Task: estimate the DFT (r2SCAN) result for the (110) surface of MoPt4 in I4/mmm (5.8 Å film).
Answer: mean distance to the nearest neighbour 2.689 Å, distance between the film's outermost nuclei 3.779 Å and shortest distance between two atoms 2.645 Å

Task: estimate the DFT (PBEsol) result for W4Mo3 (110) in C2/m, #12 (8.6 Å thick).
Answer: density of states within about 0.2 eV of the Fermi level 0.886 states/eV per atom